Calculated properties

gas-phase dissociative electron attachment e⁻ + ScH(tBu)2 → ScH(tBu)⁻ + tBu
functional: r2SCAN-D4//ωB97X-D3(BJ)
remark: not checked against measurements
thermochemical onset at 0 K: 1.75 eV

gas-phase dissociative electron attachment e⁻ + Ti(OMe)4(AsH3) → Ti(OMe)3(AsH3)⁻ + OCH3
functional: r2SCAN-D4//ωB97X-D3(BJ)
remark: not checked against measurements; a ground state's spin is unsure
thermochemical onset at 0 K: 4.00 eV

gas-phase dissociative ionization e⁻ + Zr(NH2)3(NMe2) → Zr(NH2)3 + NMe2⁺ (rearranged) + 2 e⁻
functional: ωB97M-V//ωB97X-D3(BJ)
remark: not checked against measurements
thermochemical onset at 0 K: 9.48 eV

gas-phase dissociative ionization e⁻ + AlH(NMe2) → AlH + NMe2⁺ (rearranged) + 2 e⁻
functional: ωB97M-V//ωB97X-D3(BJ)
remark: not checked against measurements
thermochemical onset at 0 K: 8.06 eV

gas-phase dissociative ionization e⁻ + Cu(acac)(NMe3) → Cu(acac)⁺ + NMe3 + 2 e⁻, acac: acetylacetonato
functional: ωB97M-V//ωB97X-D3(BJ)
remark: not checked against measurements; the double hybrid and the other functionals disagree
thermochemical onset at 0 K: 9.00 eV

the gas-phase dissociative electron attachment e⁻ + LaPhCl2 → LaPhCl⁻ (rearranged) + Cl
functional: PBE0-D3(BJ)//ωB97X-D3(BJ)
remark: not checked against measurements
thermochemical onset at 0 K: 4.41 eV

the gas-phase ion-pair formation e⁻ + MoCl3(NMe2) → MoCl3⁻ + NMe2⁺ (rearranged) + e⁻
functional: ωB97M-V//ωB97X-D3(BJ)
remark: not checked against measurements
thermochemical onset at 0 K: 6.00 eV

gas-phase dissociative ionization e⁻ + LaCl2(OSiMe3) → LaCl2 + OSiMe3⁺ (rearranged) + 2 e⁻
functional: PBE0-D3(BJ)//ωB97X-D3(BJ)
remark: not checked against measurements
thermochemical onset at 0 K: 11.60 eV

the gas-phase dissociative ionization e⁻ + TeMe(OSiMe3) → TeMe + OSiMe3⁺ (rearranged) + 2 e⁻
functional: r2SCAN-D4//ωB97X-D3(BJ)
remark: not checked against measurements
thermochemical onset at 0 K: 8.72 eV

gas-phase ion-pair formation e⁻ + SnCl2(OEt) → SnCl2⁻ + OEt⁺ (rearranged) + e⁻
functional: CCSD(T)//ωB97X-D3(BJ)
remark: not checked against measurements
thermochemical onset at 0 K: 6.11 eV

gas-phase dissociative ionization e⁻ + Y(NH2)(OEt)2 → Y(OEt)2⁺ + NH2 + 2 e⁻
functional: B2GP-PLYP-D3(BJ)//ωB97X-D3(BJ)
remark: not checked against measurements
thermochemical onset at 0 K: 9.36 eV

gas-phase dissociative ionization e⁻ + ScH(NMe2)2 → ScH(NMe2) + NMe2⁺ (rearranged) + 2 e⁻
functional: CCSD(T)//ωB97X-D3(BJ)
remark: not checked against measurements
thermochemical onset at 0 K: 9.78 eV

gas-phase dissociative electron attachment e⁻ + NbPhF4 → NbPhF3 + F⁻
functional: PBE0-D3(BJ)//ωB97X-D3(BJ)
remark: not checked against measurements
thermochemical onset at 0 K: 2.02 eV

gas-phase dissociative ionization e⁻ + IrCp(NCMe) → Ir(NCMe)⁺ + Cp + 2 e⁻, NCMe: acetonitrile
functional: B2GP-PLYP-D3(BJ)//ωB97X-D3(BJ)
remark: not checked against measurements
thermochemical onset at 0 K: 11.96 eV

gas-phase dissociative ionization e⁻ + Hdmamp → dmamp + H⁺ + 2 e⁻, parent molecule: 1-dimethylamino-2-methyl-2-propanol, dmamp: 1-dimethylamino-2-methyl-2-propoxyl radical
functional: CCSD(T)//ωB97X-D3(BJ)
thermochemical onset at 0 K: 18.16 eV

gas-phase dissociative electron attachment e⁻ + LaCl2(NHtBu) → LaCl2 + NHtBu⁻
functional: PBE0-D3(BJ)//ωB97X-D3(BJ)
remark: not checked against measurements
thermochemical onset at 0 K: 3.27 eV

gas-phase dissociative electron attachment e⁻ + InMe2(iPr-amd) → InMe2⁻ + iPr-amd, iPr-amd: N,N'-diisopropylacetamidinato
functional: ωB97M-V//ωB97X-D3(BJ)
remark: not checked against measurements
thermochemical onset at 0 K: 2.54 eV

gas-phase DEA channel WCl₅(NiPr₂) + e⁻ → WCl₅⁻ + NiPr₂
functional: PBE0-D3(BJ)//ωB97X-D3(BJ)
remark: not checked against measurements
thermochemical onset at 0 K: -1.47 eV

the gas-phase dissociative electron attachment e⁻ + TeMePh → TeMe⁻ + Ph
functional: B2GP-PLYP-D3(BJ)//ωB97X-D3(BJ)
remark: not checked against measurements
thermochemical onset at 0 K: 1.14 eV

gas-phase dissociative electron attachment e⁻ + GaCl2(hmds) → GaCl(hmds) + Cl⁻, hmds: bis(trimethylsilyl)amido
functional: ωB97M-V//ωB97X-D3(BJ)
remark: not checked against measurements
thermochemical onset at 0 K: 0.73 eV

gas-phase dissociative ionization e⁻ + Se(NH2)(NEt2) → Se(NEt2)⁺ + NH2 + 2 e⁻
functional: r2SCAN-D4//ωB97X-D3(BJ)
remark: not checked against measurements
thermochemical onset at 0 K: 9.45 eV

gas-phase dissociative electron attachment e⁻ + GaMe2(hmds) → GaMe2 + hmds⁻, hmds: bis(trimethylsilyl)amido
functional: PBE0-D3(BJ)//ωB97X-D3(BJ)
remark: not checked against measurements
thermochemical onset at 0 K: 1.57 eV

the gas-phase dissociative electron attachment e⁻ + YCl2(NMe2) → YCl(NMe2)⁻ + Cl
functional: CCSD(T)//ωB97X-D3(BJ)
remark: not checked against measurements
thermochemical onset at 0 K: 4.16 eV

the gas-phase dissociative ionization e⁻ + MoO2(NH2)(iPr-amd) → MoO(NH2)(iPr-amd)⁺ + O + 2 e⁻, iPr-amd: N,N'-diisopropylacetamidinato
functional: r2SCAN-D4//ωB97X-D3(BJ)
remark: not checked against measurements
thermochemical onset at 0 K: 11.77 eV

gas-phase dissociative ionization e⁻ + CoCp(CO)(OH2) → CoCp(CO)⁺ + H2O + 2 e⁻
functional: B2GP-PLYP-D3(BJ)//ωB97X-D3(BJ)
remark: not checked against measurements; a ground state's spin is unsure; spin-contaminated
thermochemical onset at 0 K: 7.43 eV

gas-phase dissociative electron attachment e⁻ + IrCp(N2) → IrCp⁻ + N2
functional: CCSD(T)//ωB97X-D3(BJ)
remark: not checked against measurements
thermochemical onset at 0 K: 0.20 eV

gas-phase dissociative ionization e⁻ + SbMe2(tBu) → SbMe(tBu) + CH3⁺ + 2 e⁻
functional: B2GP-PLYP-D3(BJ)//ωB97X-D3(BJ)
remark: not checked against measurements
thermochemical onset at 0 K: 12.24 eV

gas-phase dissociative electron attachment e⁻ + PMe2(OiPr) → PMe(OiPr)⁻ + CH3
functional: r2SCAN-D4//ωB97X-D3(BJ)
remark: not checked against measurements
thermochemical onset at 0 K: 2.36 eV

the gas-phase ion-pair formation e⁻ + Pd(NH2)(hfac) → Pd(NH2)⁺ + hfac⁻ + e⁻, hfac: hexafluoroacetylacetonato
functional: r2SCAN-D4//ωB97X-D3(BJ)
remark: not checked against measurements
thermochemical onset at 0 K: 7.27 eV

gas-phase dissociative ionization MoCl₅(py) + e⁻ → MoCl₅⁺ + C5H5N + 2 e⁻, py: pyridine
functional: PBE0-D3(BJ)//ωB97X-D3(BJ)
remark: not checked against measurements
thermochemical onset at 0 K: 10.29 eV

gas-phase dissociative electron attachment e⁻ + Co(CO)2(NO)(PMe3) → Co(CO)2(PMe3)⁻ + NO
functional: ωB97M-V//ωB97X-D3(BJ)
remark: not checked against measurements; the double hybrid and the other functionals disagree; spin-contaminated
thermochemical onset at 0 K: 1.29 eV

gas-phase dissociative ionization e⁻ + SiF3(iPr-amd) → SiF3 + iPr-amd⁺ (rearranged) + 2 e⁻, iPr-amd: N,N'-diisopropylacetamidinato
functional: ωB97M-V//ωB97X-D3(BJ)
remark: not checked against measurements
thermochemical onset at 0 K: 10.38 eV